DFT results

DFT (r2SCAN) gives a (110) film of TiPd2Sn (about 9 Å thick) a theoretical band gap of 0.00 eV. DFT (PBEsol) predicts that the (100) surface of BaNi2SnSb (space group P4/nmm) (6.8 Å film) has a theoretical band gap of 0.00 eV. mBEEF gives a (100)-oriented surface of Tl2HgSnTe4 (space group I-42m) (8.4 Å film) a theoretical band gap of 1.33 eV. HSE06@PBE predicts that Ba3SrNb2O9 (space group P-3m1) has a theoretical band gap of 4.95 eV. hybrid DFT (HSE06) gives a (100) slab of LaPtAuSi2 (about 11 Å thick (on the ordered crystal's own axes), with Cu for the outermost Au) a theoretical band gap of 0.00 eV. hybrid DFT (HSE06) gives the (100) surface of Nb3W3Mo2 (space group Immm) (9.0 Å film) a theoretical band gap of 0.00 eV. DFT (r2SCAN) gives Al2InAs3 (space group Cmc2_1) a theoretical band gap of 1.74 eV. HSE12s+SOC gives a (100)-oriented surface of TaRuRhGe (space group I-4m2) (8.0 Å film) a theoretical band gap of 0.00 eV. hybrid DFT (HSE06) gives Ag3Cu4 (space group Cm) a theoretical band gap of 0.00 eV. N12 gives the (100) surface of Mg2LaPt2 (space group I4/mmm) (4.1 Å film) a theoretical band gap of 0.00 eV. DFT (r2SCAN) predicts that a (010)-oriented surface of SrN6 (space group Fddd) (14.4 Å film) has a theoretical band gap of 3.85 eV. MVS predicts that HfVS2Se2 (space group C2/m) has a theoretical band gap of 0.00 eV. HISS predicts that fluorite-type RaF2 has a theoretical band gap of 8.86 eV. ωB97X gives CaPbMoO5 (space group Imm2) a theoretical band gap of 7.99 eV. hybrid DFT (HSE06) gives MgPtZn (space group F-43m) a theoretical band gap of 0.00 eV. DFT (PBEsol) predicts that ordered MgHf1.5Zr0.5In (space group Fmmm) has a theoretical band gap of 0.00 eV. DFT (PBEsol) predicts that a (001)-oriented surface of CsVSe2 (space group C2/c) (5.3 Å film) has a theoretical band gap of 0.76 eV. PBEsol0 predicts that ordered Rb0.5K0.5MgBi (space group P4mm) has a theoretical band gap of 1.45 eV. HISS gives Ag7Cu3 (space group P4/mmm) a theoretical band gap of 0.00 eV. hybrid DFT (HSE06) gives Yb2GdIn3 (space group P-3m1) a theoretical band gap of 0.00 eV. DFT (PBEsol) gives ordered ScTa0.5Nb0.5Pd6 (space group I4/mmm) a theoretical band gap of 0.00 eV. rVV10 predicts that a two-dimensional (2D) nanosheet of HfSn4S9Se (space group Cm) (2 layers) has a theoretical band gap of 0.45 eV. DFT (r2SCAN) predicts that YAgS2 (space group P-42_1m) has a theoretical band gap of 1.63 eV. vdW-DF-C09 predicts that Cr2CoIrC (space group C2/m) has a theoretical band gap of 0.00 eV. hybrid DFT (HSE06) predicts that Ge6SiC (space group Cm) has a theoretical band gap of 0.00 eV. r2SCAN+D3(BJ) predicts that a (100)-oriented surface of YZrAs (space group I4/mmm) (4.0 Å film) has a theoretical band gap of 0.00 eV. PBEsol+SOC predicts that a (111)-oriented surface of L12 PtNi3 (space group Pm-3m) (4.2 Å film) has a theoretical band gap of 0.00 eV. DFT (r2SCAN) gives a (11-20) film of SrAlSiH (about 8 Å thick, with F for the outermost H) a theoretical band gap of 1.03 eV. DFT (r2SCAN) predicts that a (010)-oriented surface of Pb3S2Te (space group C2/c) (13.0 Å film) has a theoretical band gap of 1.20 eV. MS-PBEl predicts that the (10-10) surface of Au3Ag3Al2 (space group P-62m) (18.8 Å film) has a theoretical band gap of 0.00 eV. hybrid DFT (HSE06) gives YUBi2 (space group P4/mmm) a theoretical band gap of 0.00 eV. HSE12 gives a (10-10)-oriented surface of KCrS2 (space group P-3m1) (9.3 Å film) a theoretical band gap of 2.12 eV.